1. NbVS₄ in P6̄m2: MS2 total magnetic moment per atom 0.18 Bohr magnetons per atom
2. Ga3AlP2As2 in Cm: r2SCAN+D4 static dielectric constant κ 11.6
3. NbMoN₂ in Pmm2, -3.6% biaxial strain in the (001) plane: GGA-PBEsol a 2.731 Å, cell length b 2.782 Å, c-axis length 5.119 Å, ρ 9.261 g/cm^3, avg. NN distance r_NN 2.135 Å, shortest center-to-vertex distance in the N coordination polyhedron 2.128 Å
4. InAlAsCl in R3m: optB88-vdW harmonic mean of the directional hole effective masses 0.831 m0
5. In₃GaSe₃S in P3m1: PET-OMat-S+D3(BJ) (machine-learned potential) B_0 30 GPa
6. Hf₅Mn₂Bi in I4/mcm: GGA-PBE a 6.910 Å, c-axis length 13.69 Å
7. PbOsPAs in P3m1: GGA-PBEsol ρ 8.859 g/cm^3, avg. NN distance r_NN 2.419 Å, a 3.660 Å, c-axis length 8.132 Å, mean distance between the osmium site and the 4 closest atoms 2.255 Å
8. SnSiO₄ in Cmmm: DFT-LDA theoretical direct gap E_g,dir 2.078 eV
9. L12 MnPt3 in Pm-3m: PET-OMat-S (machine-learned potential) shear modulus (VRH average) 74.18 GPa, Hill-averaged Young's modulus 196.8 GPa, C11 254.7 GPa, C12 156.4 GPa, C44 97.71 GPa, isotropic Poisson ratio (VRH) 0.327
10. B2 CoFe in Pm-3m: GGA-PBEsol total magnetic moment per atom 2.21 Bohr magnetons per atom [observed: saturation moment per atom 2.35 μB (CuZn type, 0 K, ordered state)]
11. MnZn₄ in Im3̄m, +2% uniaxial strain along [001], other dimensions held: GGA-PBEsol (remark: not the ground state) largest atomic spin magnetic moment 2.830 μB, energy relative to the unstrained structure 1.214 meV per atom, uniaxial stress (+ tensile, − compressive) 1.185 GPa
12. SnGeSi₂O₈ in P1: GGA-PBEsol a 5.037 Å, cell length b 5.039 Å, c-axis length 7.303 Å, ρ 3.364 g/cm^3, avg. NN distance r_NN 1.684 Å, shortest center-to-vertex distance in the O coordination polyhedron 1.619 Å
13. Sr₂TiNbO₆ in P4/mmm, -1.2% uniaxial strain along [001]: GGA-PBEsol mean density of states in a window of roughly ±0.2 eV centred on E_F 0.189 states/eV per atom, energy relative to the unstrained structure 1.931 meV per atom, uniaxial stress (+ tensile, − compressive) -4.085 GPa
14. Cr₃BGe in I4/mcm: GGA-PBE a 5.324 Å, c-axis length 8.506 Å
15. InYAl₂N₄ in Pm: PBE0@PBE theoretical E_g 2.90 eV
16. WSeTe, isolated sheet: GLLB-SC harmonic mean of the directional hole effective masses 0.441 m0
17. TiSn3O8 in Immm: GGA-PBE wavenumber of the lowest-lying optical phonon at the Brillouin zone centre (negative if imaginary) 98.91 cm⁻¹, mean clamped-ion dielectric constant 5.232
18. Cr2O3 in R-3c: LAK largest atomic spin magnetic moment 2.768 μB [observed: ordered moment 2.8 μB (for Cr, 4.2 K)]
19. HfNiSi in F-43m, -2.25% biaxial strain in the (001) plane: rSCAN wavenumber of the lowest-lying optical phonon at the Brillouin zone centre (negative if imaginary) 248.6 cm⁻¹
20. BaAgBi in P63/mmc: DFT-LDA theoretical E_g 0.00 eV
21. KLaHf₂O₆ in P4/mmm: SevenNet-0 (machine-learned potential) wavenumber of the lowest-lying optical phonon at the Brillouin zone centre (negative if imaginary) -53.05 cm⁻¹
22. In₃GaSe₄ in I422: GGA-PBE theoretical E_g 0.00 eV
23. NbMoAl₄ in F222, at 10 GPa: MACE-MPA-0 (machine-learned potential) V/N 15.1 A^3/atom
24. Hf3N2O3 in Cmc21: GGA-PBEsol ρ 9.194 g/cm^3, avg. NN distance r_NN 2.053 Å, a 3.929 Å, cell length b 10.57 Å, c-axis length 10.63 Å, mean distance between the hafnium site and the 6 closest atoms 2.138 Å